First-principles data

Q: What does HSE06 give for an oxygen substitutional neighboring a boron substitutional in diamond (C) (charge -2, spin 1/2, about C1 symmetry, nucleus: C with 4 C at 1.47 to 1.55 Å, 1.47 Å from the atom with the most spin, the lower in isotropic coupling's size of 2 such)?
A: The smallest-magnitude principal value of the ¹³C hyperfine tensor is -24.2 MHz, the ¹³C hyperfine principal value A_2 (intermediate in magnitude) is -26.7 MHz, the ¹³C hyperfine principal value A_zz (largest in magnitude) is -27.4 MHz and the core-polarization contribution to the ¹³C isotropic hyperfine coupling constant is 3.44 MHz.

Q: What does HSE06 give for a vanadium-on-silicon substitution neighboring a magnesium-on-silicon substitution in 4H-SiC (4H polytype, charge +1, spin 1, on the hexagonal site of Si and the quasi-cubic site of Si, about Cs symmetry, nucleus: C with 3 Si at 1.85 to 1.86 Å and 1 Mg at 2.16 Å, 3.41 Å from the atom with the most spin)?
A: The smallest-magnitude principal value of the ¹³C hyperfine tensor is 2.99 MHz, the ¹³C hyperfine principal value A_2 (intermediate in magnitude) is 4.16 MHz, the ¹³C hyperfine principal value A_zz (largest in magnitude) is 53.6 MHz and the core-polarization contribution to the ¹³C isotropic hyperfine coupling constant is -19.7 MHz.